{"formula": "GaB₃N₂P₂", "sg": "P3m1", "xc": "PBE+D3(BJ)", "formation energy per atom [eV per atom]": -0.2}
{"formula": "18H-SiC", "xc": "DFT (LDA)", "formation energy per atom [eV per atom]": -0.3, "observed": "SiC (β, F-43m): formation enthalpy = -65.27 kJ/mol (298.15 K)"}
{"formula": "Pb₂SSe", "sg": "Pmm2", "xc": "PET-OMAD-S (machine-learned potential)", "formation energy per atom [eV per atom]": -0.5}
{"formula": "BaCaNI", "sg": "Pmm2", "xc": "PET-OMAD-S (machine-learned potential)", "formation energy per atom [eV per atom]": -1.0}
{"formula": "ZrGeO₄", "sg": "P4̄m2", "xc": "WC", "formation energy per atom [eV per atom]": -2.4}
{"formula": "fluorite-type PtSn₂", "sg": "Fm3̄m", "xc": "DFT-PBEsol", "formation energy per atom [eV per atom]": -0.5}
{"formula": "K₂MnV₂O₇", "sg": "P4̄2₁m", "xc": "PBE+U", "formation energy per atom [eV per atom]": -2.4}
{"formula": "Ge₃C", "sg": "P4̄m2", "xc": "PET-OMat-S (machine-learned potential)", "formation energy per atom [eV per atom]": 0.5}
{"formula": "GeCSi₆", "sg": "Cm", "xc": "PET-OMat-S (machine-learned potential)", "formation energy per atom [eV per atom]": 0.2}
{"formula": "Al₅P₂As₂Sb", "sg": "R3m", "xc": "DFT (LDA)", "formation energy per atom [eV per atom]": -0.4}
{"formula": "MnFePt3Ni3", "sg": "P-4m2", "xc": "SevenNet-l3i5 (machine-learned potential)", "formation energy per atom [eV per atom]": -0.2}
{"formula": "HgZnO₂", "sg": "P3m1", "xc": "DFT-PBE", "formation energy per atom [eV per atom]": -0.8}
{"formula": "TaCr₄C₅", "sg": "R3̄m", "xc": "MS2", "remark": "doubtful: it includes the strain energy of another functional's geometry", "formation energy per atom [eV per atom]": 0.2}
{"formula": "In2Al3P2As3", "sg": "Imm2", "xc": "PET-MAD-S 1.6 (machine-learned potential)", "formation energy per atom [eV per atom]": -0.5}
{"formula": "Cd₃STe₂", "sg": "I4̄m2", "xc": "MACE-MPA-0 (machine-learned potential)", "formation energy per atom [eV per atom]": -0.5}
{"formula": "TiO₂", "sg": "Pnma", "xc": "DFT-PBE", "formation energy per atom [eV per atom]": -3.0, "observed": "TiO2 (phase not stated): formation enthalpy = -224.6 kcal/mol"}
{"formula": "Ge₂Ga₂Se₅", "sg": "P3̄m1", "xc": "SevenNet-l3i5 (machine-learned potential)", "remark": "doubtful: it includes the strain energy of another functional's geometry", "formation energy per atom [eV per atom]": -0.3}
{"formula": "TiTa₂W₂Cr", "sg": "C2/m", "xc": "SevenNet-l3i5 (machine-learned potential)", "formation energy per atom [eV per atom]": -0.1}
{"formula": "NbSiC2", "sg": "P3m1", "xc": "DFT-r2SCAN", "formation energy per atom [eV per atom]": -0.1}
{"formula": "SrZrPd₄Ga₄", "sg": "P4mm", "xc": "DFT-PBEsol", "remark": "doubtful: it includes the strain energy of another functional's geometry", "formation energy per atom [eV per atom]": -0.6}
{"formula": "In4GaP5", "sg": "Imm2", "xc": "DFT-r2SCAN", "remark": "doubtful: it includes the strain energy of another functional's geometry", "formation energy per atom [eV per atom]": -0.4}
{"formula": "TaSnS4", "sg": "P2/m", "xc": "rev-vdW-DF2", "formation energy per atom [eV per atom]": -0.8}
{"formula": "Gd₃Al₂Sb₃P₆", "sg": "I4̄3m", "xc": "PBE+U", "formation energy per atom [eV per atom]": 0.0}
{"formula": "ScTaO₄", "sg": "P4̄m2", "xc": "DFT (LDA)", "formation energy per atom [eV per atom]": -3.5}